{"compound": "hydroxylated α-cristobalite SiO2(101) (single silanols, 4.9 OH/nm²)", "system": "reaction O-AlMe2* + MeOH → O-AlMe(OMe)* + CH4 (co-reactant's ligand exchange; following O-H* + AlMe3 → O-AlMe2* + CH4; the grafted Al is bonded to one O and one OH of the surface), 1.63 nm² supercell", "method": "HSE06-D3(BJ)//r2SCAN+rVV10", "computed E_LUMO − E_HOMO of the thin slab before the step (surface states counted) [eV]": 5.93, "highest occupied orbital energy E_HOMO of the unreacted slab (vacuum level at zero) [eV]": -7.30, "slab LUMO energy relative to vacuum before the reaction step [eV]": -1.37, "computed band gap of the thin slab at the transition state (surface states included) [eV]": 6.51, "computed thin-slab band gap with surface states for the product surface after any gaseous product has desorbed [eV]": 7.26, "post-reaction HOMO level of the slab relative to E_vac (any gaseous by-product removed) [eV]": -8.38}
{"compound": "(0001) face of beta-Si3N4 bearing 6.0 fluorine atoms and 6.0 NH groups per square nanometer", "system": "etch step (*N)2SiF2 + HF(g) + H2O(g) → (*N)SiF3 + *NH + H2O(g) (HF breaking the Si-N back bond, with H2O as the proton's relay; once the site has reacted with 1 HF; the site also has a dative bond to *NH2), 1.50 nm² surface cell", "method": "HSE06-D3(BJ)//r2SCAN+rVV10", "remark": "one edge is a state of the slab's back; other bonds change too", "computed electronic band gap of the thin slab model at the end of the step, including surface states, with any evolved gas removed [eV]": 4.99, "E_HOMO of the reacted slab (E_vac = 0, any gas product removed) [eV]": -7.04, "E_LUMO − E_vac of the slab (after the step, any gaseous product desorbed) [eV]": -2.05}